Computed values

At the DFT (r2SCAN) level, EuGeP2O8 [No. 12] shows a mean Eu Bader volume of 19.2 Å³, a mean Ge Bader volume of 5.7 Å³, a mean P Bader volume of 2.8 Å³ and a mean O Bader volume of 14.4 Å³.
At the DFT (r2SCAN) level, In3Ca4Si [No. 25] shows a mean Ca Bader volume of 16.3 Å³, a mean In Bader volume of 42.6 Å³ and a mean Si Bader volume of 39.6 Å³.
At the DFT (r2SCAN) level, Y2MgRu2 [Immm] shows a mean Y Bader volume of 16.6 Å³, a mean Mg Bader volume of 7.5 Å³ and a mean Ru Bader volume of 32.4 Å³.
At the DFT (r2SCAN) level, Rh6MnNb [No. 123] shows a mean Nb Bader volume of 11.7 Å³, a mean Mn Bader volume of 10.0 Å³ and a mean Rh Bader volume of 15.2 Å³.
At the DFT (r2SCAN) level, K3Na2AgF9 [C2/m] shows a mean K Bader volume of 19.9 Å³, a mean Na Bader volume of 7.4 Å³, a mean Ag Bader volume of 11.2 Å³ and a mean F Bader volume of 16.1 Å³.
According to DFT (r2SCAN), RbZn2(HPO4)(PO4) [P-1] has a mean Rb Bader volume of 26.9 Å³, a mean Zn Bader volume of 11.1 Å³, a mean H Bader volume of 1.4 Å³, a mean P Bader volume of 2.8 Å³ and a mean O Bader volume of 17.3 Å³.
According to DFT (r2SCAN), GaSc2F9 [No. 164] has a mean Sc Bader volume of 8.1 Å³, a mean Ga Bader volume of 6.4 Å³ and a mean F Bader volume of 16.0 Å³.
According to DFT (r2SCAN), Au10Ag2Sr [No. 69] has a mean Sr Bader volume of 18.2 Å³, a mean Ag Bader volume of 15.9 Å³ and a mean Au Bader volume of 20.1 Å³.
According to DFT (r2SCAN), AgRh3La6 [No. 11] has a mean La Bader volume of 27.4 Å³, a mean Rh Bader volume of 33.1 Å³ and a mean Ag Bader volume of 36.7 Å³.
At the DFT (r2SCAN) level, AgBa4 [No. 221] shows a mean Ba Bader volume of 60.2 Å³ and a mean Ag Bader volume of 55.0 Å³.
According to r2SCAN+U, Ba4La4Cu4O18B3 [No. 25] has a mean Ba Bader volume of 23.7 Å³, a mean La Bader volume of 19.1 Å³, a mean Cu Bader volume of 10.6 Å³, a mean B Bader volume of 1.6 Å³ and a mean O Bader volume of 14.2 Å³.
According to DFT (r2SCAN), Sn3LaBa [No. 63] has a mean Ba Bader volume of 30.5 Å³, a mean La Bader volume of 27.1 Å³ and a mean Sn Bader volume of 38.8 Å³.